Computed values

[DFT (PBEsol)] lanthanum-doped wurtzite Al0.67Sc0.33N (16.7% of cation sites), (0001) film, -1% epitaxial strain, one Al24Sc16La8N48 SQS supercell (remark: not checked against measurements): static permittivity perpendicular to c (at fixed strain) = 14.49, static permittivity along c (at fixed strain) = 17.36
[ωB97X-D3(BJ)] gaseous TiCl3(OSiH3)⁺, doublet, cation of: trichloro(siloxo)titanium (remark: the ion is at best metastable): Hirshfeld charge on the Ti atom = 0.65 e, least positive Hirshfeld charge on one Cl atom = -0.01 e, most positive Hirshfeld charge on one Cl atom = 0.13 e, Hirshfeld charge on the siloxo ligand = 0.09 e, Hirshfeld spin population on the Ti atom = -0.01, lowest Hirshfeld spin population on one Cl atom = 0.01
[rev-vdW-DF2] Al(C2H5)3 adsorbed on Al-terminated θ-CuAl2(001) precovered with 1.1 acac per nm², 1.83 nm² cell, acac: acetylacetonate (remark: the surface itself rearranges; it may split as it lands): net Bader charge on the adsorbate = -0.30 e, work function change on adsorption = 0.01 eV, highest harmonic wavenumber of the adsorbate = 2995 cm-1
[RPBE on r2SCAN+rVV10 geometries] single Cd adatom on free-standing monolayer h-BN with an H-terminated six-atom ring vacancy (6 rim atoms, one H each) (remark: not checked against measurements): barrier to pass through the sheet from where it lands = 1.97 eV